r2SCAN ΔSCF on r2SCAN+rVV10 geometries gives an O atom (in a molecule with no bond to the surface; bonded to C; accepting 2 H bonds from O) of intact adsorbed acetylacetone (enol) on amorphous SiO2 with 4.1 OH per nm² (coverage 0.69 per nm²) (remark: its lab check passed, but had no case like this; one small patch, and a learned potential made the glass; the surface is metastable, as it has a lower form) a core-level O 1s binding energy (from the vacuum level of the adsorbate-free surface, calibrated to one measured line) of 537.63 eV, a core-level O 1s binding-energy shift (relative to the substrate's own line) of -0.57 eV, an initial-state part of the O 1s shift (relative to the substrate's own line) of -0.08 eV and a final-state (screening) part of the O 1s shift (relative to the substrate's own line) of -0.49 eV.